Calculated properties

## PtAl₂ in Fm-3m, no. 225, phosphorus trapped by the platinum vacancy, P at a site neighboring 8 Al
PBEsol on rescaled r²SCAN geometries results
remark: not checked against measurements; the lowest interstitial has a host atom off its site, which may take a high barrier to reach; in the undisturbed crystal it would dissolve less, bind to vacancies much more strongly and perhaps move faster
binding energy of interstitial P to the vacancy (positive if they attract, without zero-point energy): 2.31 eV
binding energy of interstitial P to the vacancy (positive if they attract, with zero-point energy from r2SCAN): 2.31 eV